DFT results

According to HSE, Lu2GeI2 [R-3m] has a calculated minimum direct energy gap of 1.16 eV. At the r2SCANh level, rhombohedral LiMoNbO6 [No. 146] shows a calculated minimum direct energy gap of 4.54 eV, a calculated SOC-corrected band gap of 4.51 eV, a D_calc of 4.32 g/cm3 and a decomposition energy (negative if stable) of 91 meV per atom. According to phonons alone in PBEsol, at 300 K, tetragonal N4RhSc6 [No. 139] has an electron MFP at 300 K of 17.0 nm. As measured, SiC (cubic, F-43m) has an ionisation energy of 7 eV (photoemission threshold). According to r²SCAN, 10H-silicon carbide(11-20) [No. 156] has an ionization potential (IP) of 5.58 eV. At the HSE level, MgW2O6 [P42/mnm] shows a calculated minimum direct energy gap of 2.31 eV and a calculated SOC-corrected band gap of 1.95 eV. At the r²SCAN level, monoclinic Cr3Fe2O12 [No. 14] shows a calculated minimum direct energy gap of 1.74 eV. At the r2SCAN+rVV10 level, orthorhombic Ga2Mg3Sb2Se2Te(031) [No. 44] shows an E_surf of 0.69 J/m². At the r2SCAN with spin-orbit coupling level, cubic beryllium telluride [No. 216] shows a valley splitting at the valence band maximum (r2SCAN) of 0.000 meV.